Computed values

| compound | space group | case | functional | result |
|---|---|---|---|---|
| Cs2SeI4 | I4/mmm, tetragonal | (001) in-plane biaxial strain of +3%, no out-of-plane cell relaxation | r2SCAN+D4 | energy relative to the unstrained structure 4.836 meV atom⁻¹; mean in-plane stress σ∥ (positive = tensile) 0.463 GPa |
| gallium aluminum arsenide (Ga2AlAs3) | P3m1, trigonal | (0001) plane strained biaxially by +1.2% | PET-OMat-S (machine-learned potential) | energy relative to the unstrained structure 3.111 meV atom⁻¹; mean in-plane stress σ∥ (positive = tensile) 1.717 GPa |
| Ga5PAsSb3 | R3m, rhombohedral | uniaxial strain ∥ [11-20]: +1.5% | HSE06 | energy relative to the unstrained structure 1.858 meV atom⁻¹; longitudinal stress in uniaxial tension (+) or compression (−) 1.486 GPa |
| 3R-MoSe2 | R3m | +1% uniaxial strain along [1-100] | LDA | energy relative to the unstrained structure 1.047 meV atom⁻¹; longitudinal stress in uniaxial tension (+) or compression (−) 1.705 GPa |
| gallium aluminum nitride (GaAl3N4) | P-4m2, tetragonal | (001) plane strained biaxially by -2.4% | r2SCAN | energy relative to the unstrained structure 12.25 meV atom⁻¹; mean in-plane stress σ∥ (positive = tensile) -7.737 GPa |
| Sc2TeSe3 | P1, triclinic | (010) plane strained biaxially by -1.5% | LDA | energy relative to the unstrained structure 2.877 meV atom⁻¹; mean in-plane stress σ∥ (positive = tensile) -1.321 GPa |
| GeSi2 | I41/amd, tetragonal | uniaxial strain ∥ [100]: +1% | PBEsol | energy relative to the unstrained structure 0.928 meV atom⁻¹; longitudinal stress in uniaxial tension (+) or compression (−) 1.472 GPa |
| Cd4HgS4Te | Imm2, orthorhombic | (001) in-plane biaxial strain of +2%, no out-of-plane cell relaxation | PET-OMat-S (machine-learned potential) | energy relative to the unstrained structure 6.898 meV atom⁻¹; mean in-plane stress σ∥ (positive = tensile) 1.881 GPa |